First-principles data

DFT-r2SCAN gives LaMg2InSn [I4mm, tetragonal] an interband imaginary permittivity ε″ at 3 eV of 14 and an interband imaginary permittivity ε″ at 5 eV of 5.8.
DFT-r2SCAN predicts that ZnAlB [P-3m1, trigonal] has a reflectance at 450 nm of 77 %, a reflectance at 550 nm of 73 %, a reflectance at 633 nm of 76 % and a reflectance at 650 nm of 77 %.
DFT-r2SCAN predicts that Ca4AgAl3 [Pmm2, orthorhombic] has an average Bader charge of Ca of 1.32 e, an average Bader charge of Ag of -1.85 e and an average Bader charge of Al of -1.15 e.
DFT-r2SCAN predicts that Zn3(OH)2F4 [Pnnm, orthorhombic] has an oxygen electric field gradient (Vzz) of 10.4 ×10²¹ V/m², an oxygen electric field gradient (EFG) asymmetry parameter of 0.14, an O quadrupolar coupling constant CQ (absolute value) of 6.46 MHz, a highest O NQR frequency of 1.93 MHz, a hydrogen electric field gradient (Vzz) of 4.15 ×10²¹ V/m² and a hydrogen electric field gradient (EFG) asymmetry parameter of 0.03.
DFT-r2SCAN gives TaV5Mo4 [P4/mmm, tetragonal] a plasma frequency ωp of 6.37 eV, a root-mean-square Fermi velocity of 4.89 ×10⁵ m/s, an interconnect figure of merit ρλ of 6.56 ×10⁻¹⁶ Ω m², a lowest plasma frequency ωp of 5.08 eV, a Drude plasma energy (maximum over directions) of 6.92 eV and a ρ × λ (best axis) of 5.56 ×10⁻¹⁶ Ω m².
DFT-r2SCAN predicts that Hf3ZrIr12 [P4/mmm, tetragonal] has an average Bader charge of Hf of 1.90 e, an average Bader charge of Zr of 1.85 e and an average Bader charge of Ir of -0.63 e.
DFT-r2SCAN predicts that CaAu9Bi2 [P6_3/mmc, hexagonal] has an unscreened plasma energy of the conduction electrons of 3.32 eV, a lowest plasmon energy of 10.77 eV, a negative of the ratio of the real to the imaginary part of the permittivity at 633 nm of 0.12, a solar absorptance of an opaque sample of 39 %, a visible light transmittance of a 10 nm film of 24 % and a hyperbolic bandwidth of 0.00 eV.
r²SCAN+rVV10 gives SrCd5Cl12 [C2/m, monoclinic] an occupation n_4d per Cd atom of 10, a mean energy of the filled cadmium 4d states measured from the valence band edge of -6.35 eV, an occupation n_3p per Cl atom of 5.7 and a mean energy of the filled chlorine 3p states measured from the valence band edge of -1.28 eV.
DFT-HSE06 predicts that Co2MnFe3(PO4)6 [R3] has a largest unsigned sphere-projected magnetic moment among iron sites of 4.03 μB, a largest unsigned sphere-projected magnetic moment among cobalt sites of 3.16 μB and a largest unsigned sphere-projected magnetic moment among manganese sites of 2.54 μB.
DFT-r2SCAN predicts that Sc2Ni2Cu [P4/mbm, tetragonal] has an unscreened plasma energy of the conduction electrons of 4.14 eV, a lowest unscreened intraband plasma energy over electric-field directions of 4.04 eV, a lowest plasmon energy of 13.01 eV, a negative of the ratio of the real to the imaginary part of the permittivity at 633 nm of 0.26, a solar absorptance of an opaque sample of 37 % and a visible light transmittance of a 10 nm film of 24 %.
DFT-r2SCAN gives NaCl-type ZrAs a σ_abs/V for a small spherical nanoparticle in water at λ = 400–700 nm of 18 μm²/μm³ and a σ_abs/V for a small spherical nanoparticle in water at λ = 700–1350 nm of 11 μm²/μm³.
r²SCAN+rVV10 gives LiLaIn2Cl6 [C2/m] an effective electron mass at 8° to the a* axis of 0.38 m_e, a conduction-band effective mass along b of 0.69 m_e and a me* (8° from [001]) of 0.91 m_e.